Calculated properties

Crystal  System  Method  Remark  Reaction energy (each species adsorbed separately) [eV]
surface reaction OH_ad → H_ad + O_ad on Ru(0001) in the presence of 5.9 preadsorbed I per nm²  slab cell with a surface area of 1.02 nm²  RPBE//rev-vdW-DF2  not checked against measurements  -0.04